Calculated properties

Measurements on BaF2 (Fm-3m) find a density of 4.89 g/cm³ (fluorite, single crystal) and a cohesive energy of 1533 kJ/mol (atomization energy of the solid, per formula unit). cubic BaF2 [Fm-3m] was studied in DFT (r2SCAN), where its mass per unit volume equals 4.90 g/cc, its formation energy ΔEcp relative to the most competing phases equals -848 meV per atom and its cohesive energy Ec equals 5.45 eV atom⁻¹.

MnTi2Te6 [P-3m1] was studied in r2SCAN+rVV10, where its mass per unit volume equals 6.21 g/cc, its formation energy ΔEcp relative to the most competing phases equals 10 meV per atom, its cohesive energy Ec equals 3.83 eV atom⁻¹ and its DOS at the Fermi level equals 0.49 per eV per atom.

Within r2SCAN+rVV10, CaCrHO2 [P42/mnm] is found to have a mass per unit volume of 3.99 g/cc and a cohesive energy Ec of 4.93 eV atom⁻¹.

Within r2SCAN+rVV10, RbBeP [Cmcm] is found to have a mass per unit volume of 2.47 g/cc, a formation energy ΔEcp relative to the most competing phases of 238 meV per atom and a cohesive energy Ec of 3.11 eV atom⁻¹.